Calculated properties

Ni2AuIn2 (P3m1), at 4 GPa by HSE => calculated E_g 0.00 eV
Pb3Fe2Mn (Cmmm, orthorhombic) by PET-OMat-S (machine-learned potential) (remark: without LO-TO splitting) => maximum zone-center phonon frequency (no LO-TO splitting) 209 cm-1
thortveitite-type indium disilicate, at 10 GPa by LC-ωPBE => calculated smallest direct gap 10.67 eV, median energy of optical excitations 19.57 eV
AlMg2 (C2/c, monoclinic) by r²SCAN => V/N 20.0 Å³ per atom